First-principles data

According to DFT-r2SCAN, a (112)-oriented surface of Co$_5$Ni$_2$ intermetallic (C2/m) (Co$_5$Ni$_2$ termination above Co$_5$Ni$_2$) has a surface energy σ of 2.28 J/m².